compound  symmetry  functional  remark  magnetic moment [Bohr magnetons per atom]
Tl2Ba2Se3  R-3m, #166  r2SCAN+rVV10  -  0.00
SBr2  I41md, #109  r2SCAN+rVV10  -  0.00
NaSrP  P63/mmc  r2SCAN  -  0.00
NaLiSiF6  P312, #149  r2SCANh  -  0.00
NiSi2P3  Imm2, #44  r2SCAN  -  0.00
B4O5S  C2, #5  PBE  -  0.00
Sr3Al2Ge2  Immm, #71  r2SCAN  -  0.00
CePd2In  P63/mmc, #194  PBE  -  0.18
La2NiFeO6  C2/m, #12  r2SCAN+U  the magnetic order is undecided  0.60
ScPtP  P63/mmc, #194  r2SCAN  -  0.00
BaS  P63/mmc, #194  HSEsol  -  0.00
CeTa3N5  Cmcm, #63  PBE  -  0.00